Ag6TaVSe8 [#115]; HSE06 hybrid DFT; electronic permittivity 5.18; refractive index 2.28; birefringence 0.002; reflectance below the gap 0.152; electronic polarisability 63.6 Å³ per formula unit
Ba2CuO2Cl [R-3m]; r2SCAN meta-GGA; electronic permittivity 3.50; ionic permittivity 4.84; refractive index 1.87; birefringence 0.100; reflectance below the gap 0.092; electronic polarisability 16.3 Å³ per formula unit